First-principles data

Within PBEsol, Cu2CdTiTe4 (space group I-42m) (-0.5% uniaxial strain along [110]) (remark: doubtful: the gap is so narrow that the bands may be inverted) is found to have a mean electron mass of 0.71 m_e.
Within PBEsol, Sc2AlGaO6 (space group R3) is found to have a mean electron mass of 0.58 m_e.
Within LDA, InGaO3 II is found to have a mean electron mass of 0.21 m_e.
ordered In0.4Ga0.2Al0.4P (space group R3m) (-1% biaxial strain in the (10-10) plane) was studied in PBEsol (remark: doubtful), where its mean electron mass equals 0.14 m_e.
Within r2SCAN, InAlO3 (space group R32) is found to have a mean electron mass of 0.29 m_e.
Zr3Se2S4 (space group P-1) (-0.5% biaxial strain in the (001) plane) was studied in PBE+D3(BJ) (remark: doubtful), where its mean electron mass equals 0.47 m_e.
PbZn4Se5 (space group R3m) was studied in PBEsol, where its mean electron mass equals 0.89 m_e.
Within PBE, ordered CaMg0.5Zn1.5O3 (space group R3) (-2% biaxial strain in the (0001) plane) is found to have a mean electron mass of 0.27 m_e.
Within LAK, ordered Ba0.5Sr0.5Hf0.5Ti0.5O3 (space group Pmmm) (remark: doubtful: the result may have an error that comes from the set-up or the analysis) is found to have a mean electron mass of 0.80 m_e.
GaAl2N3 (space group Cm) (-0.75% biaxial strain in the (010) plane) was studied in LDA, where its mean electron mass equals 0.28 m_e.
HfGeO4 (space group Cmmm) was studied in PBEsol, where its mean electron mass equals 0.34 m_e.
Sn3S5Se (space group P3m1) was studied in r2SCAN+D3(BJ)-ATM+SOC, where its mean electron mass equals 0.38 m_e.
Within BLYP, CsAuAgCl3 (space group Ama2) (+2.4% biaxial strain in the (001) plane) is found to have a mean electron mass of 0.88 m_e.
Within LAK, In3AlAs4 (space group Pm) is found to have a mean electron mass of 0.06 m_e.
Within vdW-DF2, Lu2GaScO6 (space group P-6m2) (+4.5% uniaxial strain along [1-100]) is found to have a mean electron mass of 0.89 m_e.
Within r2SCAN, Al2BN3 (space group P3m1) (at 8 GPa) (remark: doubtful) is found to have a mean electron mass of 0.66 m_e.